When a N substitutional on O adjacent to an O-site vacancy in corundum (alumina) (net spin 0 μB at charge +3 and 1 μB at charge +2, in a metastable form at charge +2) is calculated with HSE06 (remark: it has rearranged away from the named sites; a lower electronic state was found; one vibration describes it poorly; such values missed their lab check), the dimensionless Huang–Rhys coupling constant S for the defect relaxing in charge state +3 from its charge +2 geometry is 55, the effective vibrational quantum ħΩ at charge +3 along the generalized coordinate Q between charge states +3 and +2 is 45 meV, the dimensionless Huang–Rhys coupling constant S for the defect relaxing in charge state +2 from its charge +3 geometry is 80 and the effective vibrational quantum ħΩ at charge +2 along the generalized coordinate Q between charge states +3 and +2 is 55 meV.